Calculated properties

Compound	Symmetry	Theory	Magnetization M [μ_B/atom]
hexagonal PbYBi3Si3O13	P63	r²SCAN	0.00
Y2Sc4SiS5	C2/m	r²SCAN	0.00
monoclinic Ir2Si3	P21/m	r²SCAN	0.00
hexagonal Ti2Mo3CrC6	P-6m2	r²SCAN	0.00
monoclinic Na4NiO3	P21/c	r2SCAN+U	0.00
monoclinic Na2MgSnS4	P2/m	r2SCAN+rVV10	0.00
trigonal Hf3Zr2C2	P3m1	r²SCAN	0.00
orthorhombic KTiNbO5	Pnma	HSE06+D3	0.00
monoclinic Li2Mg3SnS6	C2/m	r²SCAN	0.00
tetragonal Ba2TaO4	I4/mmm	r²SCAN	0.00
trigonal Ni2GaAl2	P-3m1	r²SCAN	0.00
cubic InCr2Te4	Fd-3m	r²SCAN	0.97
orthorhombic CsKHgGe	Ama2	r2SCAN+rVV10	0.00
orthorhombic Na4GaAlTa2O10	Pmc21	r²SCAN	0.00
monoclinic MgZnWO4F2	P2/c	r2SCANh	0.00
AgHg3Ti3NbO12	R3	r2SCANh	0.00